We ran r2SCAN+D4 on a neutral vacant S site (Va$_\text{S}$) in BiLaOS$_{2}$ (space group P4/nmm) (at the S-rich extreme) and found that its formation enthalpy is 1.71 eV. When a neutral Zn vacancy in Cd2ZnSe3 (space group Imm2) (Zn-rich) is calculated with DFT (r2SCAN), the formation enthalpy is 3.78 eV.